MS-B86bl predicts that orthorhombic YNi2GeAs (No. 42) has a mean atomic volume of 16 A^3/atom.